- LiNb13O33 in No. 12, +1.5% [100]/[010] shear strain: r²SCAN (remark: doubtful: the cells may differ in a second way, such as a distortion that only some of them made, so their differences needn't come from the stated change) calculated energy band gap 2.3 eV
- TaCu6Al5 in Cmmm: r²SCAN calculated energy band gap 0.0 eV
- Sn6NO in R-3: HSE calculated energy band gap 0.0 eV
- AgLi2LaBi2 in No. 164: TASK calculated energy band gap 0.6 eV
- Pd3In in No. 221, (110)-plane biaxial strain: +3.6%: rSCAN calculated energy band gap 0.0 eV
- Mg4SSe2Te in No. 5: DD-r2SCANH calculated energy band gap 4.0 eV
- InGaTeS in No. 160, Cm-ordered, unlike-pair fraction 100%: evGW0@PBEsol calculated energy band gap 1.2 eV
- In7NP6 in No. 119: HSE calculated energy band gap 0.9 eV